Simulation summary

We ran DFT (PBE) on MoFeB (Fmmm) (biaxial ε∥ = +1%, (001) plane) and found that its volume is 11.0 Å3/atom.
We ran DFT (PBE) on ordered Cd0.5Zn0.5Se0.5Te0.5 (P3m1) (uniaxially strained by -1.5% along [1-100]) and found that its energy difference ΔE with respect to the unstrained lattice is 1.109 meV per atom and its stress along the uniaxial loading direction (positive for tension) is -0.758 GPa.
When PtPdSi (F-43m) is calculated with DFT (PBE), the near-Fermi-level density of states (DOS, window half-width ≈ 0.2 eV) is 0.477 states/eV per atom and the ⟨vF⟩ is 6.290 10⁵ m/s.
When Pb4C3Ge (P-43m) (uniaxially strained by +1.5% along [110]) is calculated with DFT (PBE), the volume is 22.5 Å3/atom.